compound & symmetry & system & theory & remark & result & experimental value \\
\hline
Nb6SiC2N3 & Amm2 & - & DFT (PBEsol) & - & calculated band-gap energy 0.00 eV & - \\
MnAu$_{2}$Al(110) surface & Fm$\bar{3}$m, No. 225 & film thickness 4.5 Å & DFT (PBE) & - & WF 4.55 eV & - \\
TiTa3Al2C2 & P3m1 & neutral Al-on-Ta antisite (site 1 of 3), 32-atom cell & vdW-DF-C09 & - & near-Fermi-level density of states (DOS, window half-width ≈ 0.4 eV) 0.333 states/eV per atom & - \\
NaSbTe$_{2}$(11$\bar{2}$0) surface & R$\bar{3}$m, No. 166 & film thickness 8.7 Å & DFT-LDA & doubtful: it includes the strain energy of another functional's geometry & specific surface energy 0.40 J m⁻² & - \\
Y$_{2}$PCl$_{3}$ & P4/mmm, No. 123 & Si substituting for P (SiP), 1 out of 4 & DFT (r2SCAN) & doubtful & near-Fermi-level density of states (DOS, window half-width ≈ 0.4 eV) 0.168 states/eV per atom & - \\
SnGeSeTe & R3m & Sb substituting for Te, 1 in 7 & DFT (PBEsol) & - & substitutional energy 0.77 eV & - \\
Ge2SSe & Cm & (010) surface, 5.8 Å film & HSEsol & - & electron affinity χ 4.09 eV & - \\
SnPb$_{2}$Se$_{2}$Te & C2/m, No. 12 & Ga substituting for Sn (GaSn), 1 out of 5 & PET-MAD-S 1.6 (machine-learned potential) & - & substitutional energy 0.19 eV & - \\
GaAlAsP & I2$_{1}$2$_{1}$2$_{1}$, No. 24 & - & DFT (PBE) & - & Voigt–Reuss–Hill shear modulus 44.44 GPa; Hill-averaged Young's modulus 110.5 GPa; GaAlAs$_{2}$–GaAlP$_{2}$ mixing energy (P$\bar{4}$m2 endmembers as reference) 4.064 meV/atom; ν$_{VRH}$ 0.243; calculated Vickers hardness (empirical relation) 6.711 GPa; longitudinal wave velocity of the polycrystalline aggregate 5.877 km s⁻¹ & - \\
phenacite-type germanium nitride & - & neutral Ge interstitial (Ge$_\text{i}$), 28 atoms per supercell & DFT (PBEsol) & doubtful & total magnetization of the cell 0.389 μ_B; maximum local spin moment 0.079 μ_B & - \\
ordered Ta$_{0.5}$Nb$_{0.5}$Ru$_{3}$ & P4/mmm, No. 123 & neutral Ru-on-Ta antisite (RuTa), 32 atoms per supercell & DFT-LDA & - & near-Fermi-level density of states (DOS, window half-width ≈ 0.4 eV) 1.018 states/eV per atom & - \\
CaV$_{2}$O$_{6}$ (calcium metavanadate) & C2/m, No. 12 & (110) slab, film thickness 6.9 Å & DFT (r2SCAN) & - & electron affinity χ 4.65 eV & - \\
kesterite-type copper zinc germanium selenide & - & neutral Se interstitial (Se$_\text{i}$), 32-atom cell, chemical potentials of the pure elements & AM05 & doubtful: it includes the strain energy of another functional's geometry & formation energy E$_{f}$ 2.71 eV & - \\
CrMnB$_{2}$ & Amm2, No. 38 & neutral Cr vacancy (VCr), 24 atoms per supercell & DFT (PBEsol) & - & avg. 1NN radial relaxation around the defect (+ outward, − inward) -0.042 Å; maximum change in position of a host atom 0.057 Å & - \\
GeSnSi$_{2}$O$_{8}$ & Pmmm, No. 47 & - & rigid-ion Morse (force field) & - & volume per atom 9.5 Å3/atom & - \\
3R-molybdenum disulfide & R3m, No. 160 & nanosheet, number of layers: 1 & HSE06@PBE & - & electron affinity χ 3.67 eV & MoS2 (P63/mmc): electron affinity = 4 eV \\